DFT results

ClF3 adsorbed on amorphous SiO2 functionalized with Si-CH3 groups at 4.1 per nm², associative (non-dissociative) adsorption at 0.69 nm⁻²; r²SCAN+rVV10 (remark: one small patch, and a learned potential made the glass; at best metastable, as a reacted form is lower in r2SCAN+rVV10); deformation energy of the surface 0.03 eV; deformation energy of the adsorbate 0.01 eV; interaction energy of the deformed adsorbate and surface -0.56 eV; nonlocal dispersion term of the adsorption energy -0.27 eV; zero-point energy change on adsorption 0.02 eV; highest harmonic wavenumber of the adsorbate 719 cm-1
aniline adsorbed on bare α-Al2O3(0001), associative (non-dissociative) adsorption at 0.73 nm⁻²; r²SCAN+rVV10; deformation energy of the surface 0.51 eV; deformation energy of the adsorbate 0.09 eV; interaction energy of the deformed adsorbate and surface -2.85 eV; nonlocal dispersion term of the adsorption energy -0.49 eV